crystal, space group, method, remark, hole effective mass (harmonic mean over directions) [m_0]
Sr2LaAgF8, I4/mmm, r²SCAN, doubtful, 7.483
Mg2CdSnS4, R3m, SG4, -, 0.673